Calculated properties

SevenNet-l3i5+D3(BJ) (machine-learned potential) gives Bi₂Sb₂SeTe₅ in Cm a bulk modulus of 36 GPa.